When Cu₃Sn₄ in P-3m1, No. 164 is calculated with r²SCAN, the electronic DOS in a window of about ±0.2 eV centered on the Fermi energy is 0.324 states/eV per atom.
When UIr₂Ge₂ in I4/mmm, No. 139 is calculated with v2-sregTM (remark: not the ground state), the electronic DOS in a window of about ±0.2 eV centered on the Fermi energy is 1.002 states/eV per atom, the spin polarisation of the electronic states near the Fermi level is 53.29 % and the largest single-site spin moment (m_max) is 2.239 μ_B.
When InAl₃N₂P₂ in P3m1, No. 156 is calculated with OFR2, the electronic DOS in a window of about ±0.2 eV centered on the Fermi energy is 0.078 states/eV per atom.
When FePt₃ in I4/mmm, No. 139 is calculated with r2SCAN+rVV10, the electronic DOS in a window of about ±0.2 eV centered on the Fermi energy is 0.815 states/eV per atom, the average Fermi velocity is 3.296 10⁵ m/s, the spin polarisation of the electronic states near the Fermi level is -19.12 %, the largest single-site spin moment (m_max) is 3.473 μ_B and the atomic orbital magnetic moment (most magnetic element) is 0.090 μ_B. When FePt3 (Pm-3m) is measured, the ordered moment is 3.3 μB (for Fe).
When TiTa₂NiSi₄ in Pmm2, No. 25 (at 6 GPa) is calculated with r²SCAN (remark: doubtful: it relaxed to a cell whose proportions differ from the given one's by over 8%), the electronic DOS in a window of about ±0.2 eV centered on the Fermi energy is 0.428 states/eV per atom.
We ran vdW-DF-C09 on Y₂Ni₄AlSi₃ in P-4m2, No. 115 and found that its electronic DOS in a window of about ±0.2 eV centered on the Fermi energy is 0.547 states/eV per atom.
When InAl₂C in R-3m, No. 166 is calculated with r²SCAN, the electronic DOS in a window of about ±0.2 eV centered on the Fermi energy is 0.112 states/eV per atom.
We ran LDA on alpha-elemental magnesium ((0001) biaxial strain, ε = +3%) and found that its electronic DOS in a window of about ±0.2 eV centered on the Fermi energy is 0.396 states/eV per atom and its average Fermi velocity is 10.15 10⁵ m/s.
We ran rMS-RPBEl on Ta2CrMo in P4/mmm and found that its electronic DOS in a window of about ±0.2 eV centered on the Fermi energy is 0.847 states/eV per atom and its average Fermi velocity is 5.530 10⁵ m/s.
We ran LDA on CsCl-type InY and found that its electronic DOS in a window of about ±0.2 eV centered on the Fermi energy is 0.502 states/eV per atom and its average Fermi velocity is 4.095 10⁵ m/s.
When LaPt₄Si in Cmmm, No. 65 (lattice fixed to that of LaNi₄Si) is calculated with r²SCAN, the electronic DOS in a window of about ±0.2 eV centered on the Fermi energy is 0.393 states/eV per atom.
We ran MS-PBEl on copper(I) arsenide in Pm-3n, No. 223 (remark: doubtful) and found that its electronic DOS in a window of about ±0.2 eV centered on the Fermi energy is 0.295 states/eV per atom.
When V₅Ga₄ in I4/mmm, No. 139 is calculated with r²SCAN, the electronic DOS in a window of about ±0.2 eV centered on the Fermi energy is 0.479 states/eV per atom.
We ran rev-vdW-DF2 on Sc₆AlSn in P4/mmm, No. 123 (+4.5% [001]/[100] shear strain) and found that its electronic DOS in a window of about ±0.2 eV centered on the Fermi energy is 1.722 states/eV per atom.
We ran r²SCAN on PbSiGe2 in Pmm2 (+1.5% biaxial strain in the (001) plane, other dimensions held) and found that its electronic DOS in a window of about ±0.2 eV centered on the Fermi energy is 0.080 states/eV per atom, its strain energy per atom is 4.742 meV atom⁻¹ and its mean in-plane stress σ∥ (positive = tensile) is 1.858 GPa.
When CaLaAu₂Pb₂ in P-3m1, No. 164 is calculated with vdW-DF3-opt1, the electronic DOS in a window of about ±0.2 eV centered on the Fermi energy is 0.394 states/eV per atom.
We ran GGA-PBEsol on La₂GaTe in Cmcm, No. 63 and found that its electronic DOS in a window of about ±0.2 eV centered on the Fermi energy is 0.779 states/eV per atom, its G_VRH is 28.19 GPa, its VRH Young's modulus is 72.42 GPa, its Hill-averaged Poisson ratio is 0.285, its polycrystalline longitudinal elastic wave velocity vl is 3.783 km s⁻¹ and its polycrystalline shear wave velocity is 2.075 km s⁻¹.
When NiCo₄Ge₂ in R-3m, No. 166 is calculated with GGA-PBEsol, the electronic DOS in a window of about ±0.2 eV centered on the Fermi energy is 1.033 states/eV per atom, the spin polarisation of the electronic states near the Fermi level is -30.14 % and the largest single-site spin moment (m_max) is 0.588 μ_B.
We ran vdW-DF2 on Zn₂Hg₃SeTe₄ in Immm, No. 71 and found that its electronic DOS in a window of about ±0.2 eV centered on the Fermi energy is 0.503 states/eV per atom.
When PtCoO₂ in R-3m, No. 166 is calculated with r²SCAN, the electronic DOS in a window of about ±0.2 eV centered on the Fermi energy is 0.118 states/eV per atom.
When HfTaS₃Te in P3m1, No. 156 is calculated with r2SCAN+rVV10 (remark: doubtful), the electronic DOS in a window of about ±0.2 eV centered on the Fermi energy is 0.460 states/eV per atom.
We ran vdW-DF-C09 on CaPdP in P6₃/mmc, No. 194 (+2% (10-10) biaxial strain, out-of-plane dimension fixed) and found that its electronic DOS in a window of about ±0.2 eV centered on the Fermi energy is 0.624 states/eV per atom.
When MgRhNiIn in F-43m, No. 216 is calculated with GGA-PBEsol, the electronic DOS in a window of about ±0.2 eV centered on the Fermi energy is 0.553 states/eV per atom, the average Fermi velocity is 4.519 10⁵ m/s, the G_VRH is 48.87 GPa, the VRH Young's modulus is 132.3 GPa, the elastic tensor component C11 is 173.1 GPa and the elastic tensor component C12 is 140.3 GPa.
We ran vdW-DF2 on Sc5PdSi4 in P4/mmm (remark: doubtful: the cell's symmetry or starting geometry may have kept it from a lower structure) and found that its electronic DOS in a window of about ±0.2 eV centered on the Fermi energy is 1.023 states/eV per atom.